Simulation summary

[band alignment in G0W0 (on r2SCAN's bands)] AlGa3Nd4Sr4O16 (space group C2, no. 5), (001) slab, against: CdTe (remark: 4f levels left out): barrier for electrons from CdTe by G0W0 = 4.67 eV, barrier for holes from CdTe by G0W0 = -0.52 eV, limiting barrier from CdTe by G0W0 = -0.52 eV